First-principles data

Task: estimate the r²SCAN result for BaIrZn2Ga in P4/mmm.
Answer: Ga 4s PDOS per atom integrated over occupied states 1.5, Ga 4s-band center vs. E_F (occupied states) -6.54 eV, Ga 4p PDOS per atom integrated over occupied states 2.7 and Ga 4p-band center vs. E_F (occupied states) -2.81 eV

Task: estimate the r²SCAN result for Ag8Te2S in C2/m, monoclinic.
Answer: S 3p PDOS per atom integrated over occupied states 4.9 and S 3p-band center vs. E_F (occupied states) -3.42 eV

Task: estimate the r²SCAN+U result for NaNpP2O7 in C2, monoclinic.
Answer: O 2p PDOS per atom integrated over occupied states 4.8 and occupied O 2p band center relative to the valence band maximum -5.36 eV

Task: estimate the r²SCAN result for Y2Rh5Ga4 in Fmmm.
Answer: Ga 4p PDOS per atom integrated over occupied states 2.1 and Ga 4p-band center vs. E_F (occupied states) -3.13 eV

Task: estimate the r²SCAN result for LaFe2Al3 in Cmcm, orthorhombic.
Answer: La 5d PDOS per atom integrated over occupied states 2.3, La 5d-band center vs. E_F (occupied states) -2.06 eV, La 4f PDOS per atom integrated over occupied states 0.2, La 4f-band center vs. E_F (occupied states) -1.43 eV, Fe 3d PDOS per atom integrated over occupied states 6.8 and Fe 3d-band center vs. E_F (occupied states) -2.31 eV

Q: What does r²SCAN give for La2Fe2Ga in Immm, orthorhombic?
A: The Ga 4s PDOS per atom integrated over occupied states is 1.2, the Ga 4s-band center vs. E_F (occupied states) is -6.54 eV, the Ga 4p PDOS per atom integrated over occupied states is 2.5 and the Ga 4p-band center vs. E_F (occupied states) is -2.06 eV.

Task: estimate the r²SCAN result for Li4ZnCl6 in Cc.
Answer: Zn 3d PDOS per atom integrated over occupied states 10, occupied Zn 3d band center relative to the valence band maximum -4.74 eV, Cl 3p PDOS per atom integrated over occupied states 5.7 and occupied Cl 3p band center relative to the valence band maximum -1.24 eV

Q: What does r²SCAN give for Sc2CuGa3 in Fmmm, orthorhombic?
A: The Ga 4p PDOS per atom integrated over occupied states is 2.5 and the Ga 4p-band center vs. E_F (occupied states) is -3.08 eV.